## trimolybdenum silicide (space group Pm-3n), Cr3Si-type, (001)[110] shear, other stress components relaxed
GGA-PBEsol results
remark: not checked against measurements
engineering shear strain at the peak stress: 28 %

## dinickel silicide (space group Pnma), Co2Si structure with b < a < c, sheared on the (010) plane in the [100] direction, remaining stresses relaxed to zero
r²SCAN results
remark: not checked against measurements
engineering shear strain at the peak stress: 13.1 %

## equiatomic iron-cobalt (space group Pm-3m), sheared along [1-11] on (110), cell otherwise free to relax
GGA-PBEsol results
remark: not checked against measurements
engineering shear strain at the peak stress: 16.2 %

## beryllium telluride (space group F-43m), sheared along [11-2] on (111), cell otherwise free to relax
GGA-PBEsol results
remark: not checked against measurements; another distortion may set in much earlier
engineering shear strain at the peak stress: 52.5 %

## KTO (space group Pm-3m), cubic perovskite, (001)[110] shear, remaining stress components relaxed
RPBE results
remark: not checked against measurements; in r2SCAN an instability sets in before the peak
engineering shear strain at the peak stress: 38.5 %

## RuSi (space group Pm-3m), in shear on (112) along [-1-11], other stresses relaxed
r²SCAN results
remark: not checked against measurements; in r2SCAN an instability sets in before the peak
engineering shear strain at the peak stress: 21 %